First-principles data

DFT (r2SCAN) run on SrPdPt (101) (space group No. 74), Sr-terminated, with Pd2Pt beneath finished: work function = 2.12 eV
hybrid DFT (HSE06) run on diamond (carbon), Al_C–C_i complex (remark: Al_C–C_i(+2) has rearranged away from the named sites) finished: metastable (+/2+) level relative to the valence band maximum = 1.34 eV, metastable (+/2+) level's depth below the conduction band minimum = 3.97 eV
DFT (r2SCAN) run on ScTi2 (001) (space group No. 63), ScTi2-terminated, with ScTi2 beneath finished: mean in-plane tensile surface stress = 0.8 N/m
hybrid DFT (HSE06) run on 4H-silicon carbide, Mg_Si center (remark: shallow levels aren't counted) finished: maximum stable charge = 1 e, lowest stable charge state = -2 e
r2SCAN with HSE06 band edges run on moganite (SiO2) (space group C2/c), C on O's site, site 8f at 0.21 0.43 0.69 (remark: further charges may be stable) finished: (2+/4+) level relative to the valence band maximum = 1.09 eV, (2+/4+) level's depth below the conduction band minimum = 6.68 eV, (0/2+) level relative to the valence band maximum = 1.47 eV, (0/2+) level's depth below the conduction band minimum = 6.30 eV, (-/0) level relative to the valence band maximum = 5.03 eV, (-/0) level's depth below the conduction band minimum = 2.74 eV
r2SCAN with HSE06 band edges run on CaAgSb (space group No. 62), Fe_Ca center, in the growth that favours it most finished: defect formation energy at the valence band maximum (q = +1) = 2.21 eV, defect formation energy at the valence band maximum (q = 0) = 1.49 eV, defect formation energy at the valence band maximum (q = -1) = 1.53 eV, defect formation energy at the valence band maximum (q = -2) = 2.42 eV
r2SCAN+rVV10 with HSE06 band edges run on Ga4GeSb2Te (space group No. 121), V_Sb center (remark: further charges may be stable) finished: zero-phonon line energy E_ZPL for capture of an electron by the defect with charge +1 = 0.54 eV, relaxation energy E_rel (electron capture, initial charge +1) = 0.29 eV, ⟨ħω⟩ (e⁻ capture, initial q = +1) = 9 meV, lower bound on the Huang–Rhys factor S for electron capture in charge state +1 = 31.2, classical barrier for electron capture by multiphonon emission at a center of charge +1 = 0.05 eV
r2SCAN with HSE06 band edges run on Sc2Se2S (space group No. 12), F_S center, in the growth that favours it most finished: defect formation energy at the valence band maximum (q = +1) = -0.42 eV, defect formation energy at the valence band maximum (q = 0) = 1.09 eV
r2SCAN with HSE06 band edges run on CuAu-ordered GaAlN2 (space group No. 115), N_Al center finished: N_unpaired (q = +2) = 0.00, N_unpaired (q = +1) = 1, N_unpaired (q = 0) = 0.00, N_unpaired (q = -1) = 1, N_unpaired (q = -2) = 0.00
DFT (r2SCAN) run on Ga0.75In0.25TaO4 (space group No. 13), randomly substituted solid solution finished: ΔE_f = -2.66 eV atom⁻¹
r2SCAN with HSE06 band edges run on AgPtO2 (space group No. 10), V_O center, site 2m at 0.27 0 0.37 finished: (-/0) level relative to the valence band maximum = 1.02 eV, (-/0) level's depth below the conduction band minimum = 0.64 eV, (2-/-) level relative to the valence band maximum = 1.56 eV, (2-/-) level's depth below the conduction band minimum = 0.10 eV
r2SCAN+rVV10 run on MgCd4Te5 (001) (space group No. 119), terminated by a half-occupied layer of Cd, with Te and Mg beneath, from the bulk band edges finished: electron affinity (EA) = 4.06 eV
r2SCAN+rVV10 run on tantalum diselenide (TaSe2) (space group No. 166), (0001) facet, Se-terminated, with Ta beneath finished: outward displacement of the outermost Se atoms relative to the slab centre = 0.00 angstrom
r2SCAN with HSE06 band edges run on YZnAsO (space group P4/nmm), As on O's site, in the growth that favours it most finished: defect formation energy at the valence band maximum (q = +3) = 3.77 eV, defect formation energy at the valence band maximum (q = +2) = 3.60 eV, defect formation energy at the valence band maximum (q = +1) = 3.55 eV, defect formation energy at the valence band maximum (q = 0) = 4.38 eV, defect formation energy at the valence band maximum (q = -1) = 5.51 eV
DFT (r2SCAN) run on tetragonal scheelite bismuth vanadate (112), O-terminated, with O beneath finished: outward displacement of the outermost O atoms relative to the slab centre = -0.16 angstrom
r2SCAN with HSE06 band edges run on wurtzite GaP (space group P63mc), interstitial H, in the growth that favours it most finished: defect formation energy at mid-gap = 2.39 eV
DFT (r2SCAN) run on rubidium dodecahydro-closo-dodecaborate (Rb2B12H12) (space group No. 202), (111) facet, terminated by 3 H, with Rb beneath, from the bulk band edges finished: electron affinity (EA) = 0.96 eV
hybrid DFT (HSE06) run on inverse spinel nickel gallate (011) (space group No. 74), terminated by a half-occupied layer of Ni2Ga, with O beneath, from the bulk band edges finished: electron affinity (EA) = 2.63 eV
r2SCAN with HSE06 band edges run on magnesium metasilicate (MgSiO3) (space group No. 61), Al_Si center, site 8c at 0.2 0.03 0.84, in the growth that favours it most finished: defect formation energy at mid-gap = 0.05 eV
DFT (r2SCAN) run on Zr3ZnO (130) (space group No. 63), Zn-terminated, with Zr beneath finished: mean in-plane tensile surface stress = 2.0 N/m
DFT (r2SCAN) run on AlV4S8 (100) (space group No. 216), terminated by 4 S, with 2 V beneath finished: work function = 5.07 eV
DD-RSH-CAM run on Sr3(BO3)P (space group No. 194), N_O center (remark: further charges may be stable) finished: (-/0) level relative to the valence band maximum = 1.21 eV, (-/0) level's depth below the conduction band minimum = 2.36 eV
r2SCAN+rVV10 run on Cu2AuGaTe4 (space group I-42m), (101) surface, ending in Au over Te finished: work function = 5.18 eV
DFT (r2SCAN) run on HfGe2O6 (100) (space group No. 15), O-terminated, with O and Ge beneath and, on the other side, O-terminated, with Hf beneath finished: surface energy averaged over both terminations = 0.84 J m-2, E − E_VBM of occupied surface states = 0.33 eV, bulk CBM minus lowest unoccupied surface-state energy = 0.82 eV, mean tensile surface stress τ (in-plane average) = 1.8 N/m
DFT (r2SCAN) run on β-tin tetraborate (010), terminated by Sn (out of SnB2), with 2 O, 2 B (out of SnB2) and O beneath finished: outward displacement of the outermost Sn atoms relative to the slab centre = -0.35 angstrom
DFT (r2SCAN) run on lutetium arsenate (LuAsO4) (space group No. 141), (100) facet, O-terminated, with LuAsO2 beneath, from the bulk band edges finished: electron affinity (EA) = 3.63 eV
DFT (r2SCAN) run on Sc3Ni4Si4 (001) (space group No. 71), ScSi2-terminated, with Sc beneath finished: work function = 4.40 eV
DFT (r2SCAN) run on MgZn7O8 (space group P3m1) finished: ΔE_f = -1.79 eV atom⁻¹
DFT (r2SCAN) run on BaCaCr2O8 (0001) (space group No. 164), terminated by a half-occupied layer of Ba, with O beneath finished: calculated electronic band gap of the surface = 2.79 eV
r2SCAN with HSE06 band edges run on c-silicon, Ag_i center, in the growth that favours it most finished: defect formation energy at the valence band maximum (q = +1) = 1.85 eV, defect formation energy at the valence band maximum (q = 0) = 2.97 eV
r2SCAN with HSE06 band edges run on Na2MgSi5O12 pyroxene, V_Si center, site 2f at 0.5 0.85 0.25 finished: zero-phonon line energy E_ZPL for capture of an electron by the defect with charge -3 = 2.23 eV, relaxation energy E_rel (electron capture, initial charge -3) = 1.89 eV, ⟨ħω⟩ (e⁻ capture, initial q = -3) = 69 meV, classical barrier for electron capture by multiphonon emission at a center of charge -3 = 0.02 eV
DFT (r2SCAN) run on Ca4Ag3Bi (01-18) (space group No. 166), Ag-terminated, with Ca beneath finished: outward displacement of the outermost Ag atoms relative to the slab centre = -0.44 angstrom